DFT results

Task: estimate the r2SCAN+U result for V4O3F9 (space group P1).
Answer: 3d-projected electron count per V site in the occupied bands 2.9, occupied V 3d band center relative to the valence band maximum -3.48 eV, 2p-projected electron count per O site in the occupied bands 4.6, occupied O 2p band center relative to the valence band maximum -3.89 eV, 2p-projected electron count per F site in the occupied bands 5.6 and occupied F 2p band center relative to the valence band maximum -4.91 eV